r2SCAN meta-GGA predicts that SrPbMo$_2$O$_8$ [I$\bar{4}$] has a harmonic mean of the directional hole effective masses of 1.982 m₀.
GGA-PBEsol predicts that Cs$_2$YScTe$_4$ [P$\bar{3}$m1] has a harmonic mean of the directional hole effective masses of 0.367 m₀, a Hill shear modulus of 17.52 GPa, a Young's modulus (Voigt–Reuss–Hill average) of 44.14 GPa, an elastic modulus C$_{11}$ of 48.80 GPa and an elastic modulus C$_{12}$ of 19.41 GPa.
r²SCAN+D3(BJ) predicts that cyclododecasulfur (S) ((001)-plane biaxial strain: +3%) has a harmonic mean of the directional hole effective masses of 1.287 m₀, an E(ε) − E(0) of 2.727 meV atom⁻¹ and an average in-plane stress (tensile positive) of 0.620 GPa.
r2SCAN meta-GGA gives cubic perovskite BaTiO$_3$ (under an applied pressure of 8 GPa) (remark: doubtful) a harmonic mean of the directional hole effective masses of 1.157 m₀.
r2SCAN meta-GGA predicts that LuBiC$_3$N$_6$ [R3] ((0001)-plane biaxial strain: +1%) (remark: doubtful) has a harmonic mean of the directional hole effective masses of 1.901 m₀.
OFR2 gives C$_{48}$H$_{20}$I$_4$ [P$\bar{1}$] (remark: doubtful) a harmonic mean of the directional hole effective masses of 4.582 m₀.
GGA-PBEsol predicts that Zr$_2$SnSiO$_8$ [Imm2] (at the lattice parameters of Ge$_2$SnSiO$_8$) has a harmonic mean of the directional hole effective masses of 1.559 m₀.
DFT-LDA predicts that B2 CsBr has a harmonic mean of the directional hole effective masses of 0.889 m₀.
HSE06+D3(BJ) predicts that C$_7$H$_4$Cl$_2$Se [P2$_1$/m] (remark: doubtful) has a harmonic mean of the directional hole effective masses of 5.764 m₀.
r2SCAN meta-GGA predicts that BeMg$_3$S$_2$Se$_2$ [R3m] has a harmonic mean of the directional hole effective masses of 0.643 m₀.
mBJ gives CdMnSe2 [Cm] (-1.6% biaxial strain in the (001) plane) (remark: doubtful) a harmonic mean of the directional hole effective masses of 0.660 m₀.
GGA-PBEsol gives Yb$_4$As$_2$O [I4/mmm] (remark: 4f levels left out) a harmonic mean of the directional hole effective masses of 0.340 m₀ and a median energy of optical transitions of 3.679 eV.
DFT-LDA gives MgGa$_2$GeN$_4$ [Pmm2] (remark: doubtful) a harmonic mean of the directional hole effective masses of 1.210 m₀.
r2SCAN meta-GGA gives Ba$_4$Ge$_3$O$_{10}$ [I4/mmm] (remark: doubtful) a harmonic mean of the directional hole effective masses of 1.377 m₀.
r2SCAN meta-GGA gives Ca$_8$Bi$_3$SbO$_2$ [Amm2] a harmonic mean of the directional hole effective masses of 0.242 m₀.
GGA-PBEsol gives Pb$_4$GeSe$_5$ [I4] a harmonic mean of the directional hole effective masses of 0.309 m₀.
r2SCAN meta-GGA predicts that RbBrF [I4/mmm] has a harmonic mean of the directional hole effective masses of 2.158 m₀.
r²SCAN+D4 predicts that C4H21NO6 [P21/m] (at 1 GPa) (remark: doubtful) has a harmonic mean of the directional hole effective masses of 4.205 m₀.
TASK gives a freestanding sheet of WMoO$_6$ (biaxial strain ε$_∥$ = +1.6%) a harmonic mean of the directional hole effective masses of 1.204 m₀.
DFT-LDA predicts that Sc$_2$Se$_2$Te [Immm] (ε$_{biax}$ = +1% in the (001) plane, all other strains zero) has a harmonic mean of the directional hole effective masses of 0.205 m₀, an E(ε) − E(0) of 2.178 meV atom⁻¹ and an average in-plane stress (tensile positive) of 1.450 GPa.
r²SCAN+D3(BJ) gives SiH$_3$Cl [Cmc2$_1$] (remark: doubtful) a harmonic mean of the directional hole effective masses of 1.593 m₀.
SCAN predicts that Sr2AuSbO6 [C2/m] has a harmonic mean of the directional hole effective masses of 3.166 m₀.
DFT-LDA predicts that Pb$_2$ZrSnO$_6$ [Pm] (remark: doubtful) has a harmonic mean of the directional hole effective masses of 0.916 m₀.
r2SCAN meta-GGA gives CsAgZnSe2 [Cmme] (remark: doubtful) a harmonic mean of the directional hole effective masses of 0.933 m₀.